DFT results

## C$_{36}$H$_{30}$O$_6$ (space group P-1, triclinic)
r2SCAN+rVV10 results
calculated E$_g$^dir: 2.42 eV